Computed values

When CdSnO3 (R32) (under biaxial strain of +3% in the (11-20) plane) is calculated with MACE-MPA-0 (machine-learned potential), the energy relative to the unstrained structure is 13.11 meV per atom and the mean in-plane stress σ_∥ (positive = tensile) is 5.057 GPa.